1. AgPS2 (P4mm): PBEsol+D3(BJ) cell volume per atom 17.4 Å³ per atom
2. Cr3Rh4 (I4/mmm), +3% biaxial strain in the (001) plane, other dimensions held: PET-OMat-S (machine-learned potential) strain-induced change in total energy 31.19 meV atom⁻¹, mean in-plane stress (negative in compression) 10.54 GPa